Computed values

We ran a collision-limit estimate on ωB97M(2)//PBE0-D3(BJ) on the gas-phase reaction TiCl3(NHtBu) → TiCl3 + NHtBu (remark: not checked against measurements) and found that its maximum possible log10 k∞ at 200 °C, k∞ in s⁻¹ is -17.6, its maximum possible log10 k∞ at 300 °C, k∞ in s⁻¹ is -11.1 and its maximum possible log10 k∞ at 400 °C, k∞ in s⁻¹ is -6.6.
When additional O adatom on Ru(0001) already carrying 5.0 O atoms/nm² (in-plane cell area 1.59 nm²) is calculated with rev-vdW-DF2 (remark: this method missed its lab check on clean surfaces), the formation energy relative to H₂O(g) and H₂(g) is -0.08 eV.